First-principles data

When monoclinic (P21/c) HfO2 with Sn on 6.25% of the cation sites (stress-free, one quasi-random Hf30Sn2O64 cell) is calculated with r²SCAN (remark: not checked against measurements), the energy relative to the polar Pca21 phase is -57.2 meV per formula unit.
We ran HSE06 on r2SCAN+rVV10 geometries on the antipolar Pbca phase of ZrO<sub>2</sub> with La substituted on 6.25% of the cation sites and 1.56% of the O sites vacant for charge compensation (stress-free, Zr<sub>30</sub>La<sub>2</sub>O<sub>63</sub> SQS supercell, one configuration) (remark: not checked against measurements) and found that its energy relative to the polar Pca21 phase is 0.1 meV per formula unit.